| Formula | Symmetry | Case | Theory | Result |
|---|---|---|---|---|
| 3R-molybdenum diselenide | - | Cl_i | the study of a defect (r²SCAN+rVV10, against HSE06's band edges) | defect formation energy for a midgap Fermi level, minimized over the allowed atomic chemical potentials 3.70 eV; energy to form the interstitial from its elemental reservoir at a mid-gap Fermi level 2.50 eV |
| monoclinic Cd2MgTe3 | Cc, No. 9 | Be_i | the study of a defect (r²SCAN+rVV10, against HSE06's band edges) | defect formation energy for a midgap Fermi level, minimized over the allowed atomic chemical potentials 1.87 eV; energy to form the interstitial from its elemental reservoir at a mid-gap Fermi level 1.87 eV |
| monoclinic SnCdCu2Se2S2 | C2, No. 5 | Br_i | the study of a defect (r²SCAN, against HSE06's band edges) | defect formation energy for a midgap Fermi level, minimized over the allowed atomic chemical potentials 2.82 eV; energy to form the interstitial from its elemental reservoir at a mid-gap Fermi level 1.74 eV |
| orthorhombic ZnSr2S3 | Pnma, No. 62 | Bi_S | the study of a defect (r²SCAN, against HSE06's band edges) | defect formation energy for a midgap Fermi level, minimized over the allowed atomic chemical potentials 1.78 eV |
| normal spinel magnesium aluminate | - | V_O | the study of a defect (r²SCAN, against HSE06's band edges) | defect formation energy for a midgap Fermi level, minimized over the allowed atomic chemical potentials 1.06 eV |
| pre-perovskite lead titanate | I4/m, No. 87 | Fe_Ti | the study of a defect (r²SCAN, against HSE06's band edges) | defect formation energy for a midgap Fermi level, minimized over the allowed atomic chemical potentials 0.21 eV |
| O1-NiO2 | P-3m1 | Co on Ni's site | the study of a defect (r²SCAN+rVV10, against HSE06's band edges) | defect formation energy for a midgap Fermi level, minimized over the allowed atomic chemical potentials 0.29 eV |
| 8H-silicon carbide | - | In_Si | the study of a defect (r²SCAN, against HSE06's band edges) | defect formation energy for a midgap Fermi level, minimized over the allowed atomic chemical potentials 3.56 eV |
| monoclinic In3BiS4 | Cc, No. 9 | F_i | the study of a defect (r²SCAN+rVV10, against HSE06's band edges) | defect formation energy for a midgap Fermi level, minimized over the allowed atomic chemical potentials -0.09 eV; energy to form the interstitial from its elemental reservoir at a mid-gap Fermi level -3.75 eV |
| triclinic W2CuTbO8 | P-1, No. 2 | Cl_i | the study of a defect (r²SCAN, against HSE06's band edges) | defect formation energy for a midgap Fermi level, minimized over the allowed atomic chemical potentials 3.03 eV; energy to form the interstitial from its elemental reservoir at a mid-gap Fermi level 1.83 eV |
| sillenite-type Bi12GeO20 | - | Mg_i | the study of a defect (r²SCAN, against HSE06's band edges) | defect formation energy for a midgap Fermi level, minimized over the allowed atomic chemical potentials 1.98 eV; energy to form the interstitial from its elemental reservoir at a mid-gap Fermi level -1.81 eV |
| orthorhombic GaMg2SbN4 | Pmn2_1, No. 31 | Be_i | the study of a defect (r²SCAN, against HSE06's band edges) | defect formation energy for a midgap Fermi level, minimized over the allowed atomic chemical potentials 1.76 eV; energy to form the interstitial from its elemental reservoir at a mid-gap Fermi level -0.46 eV |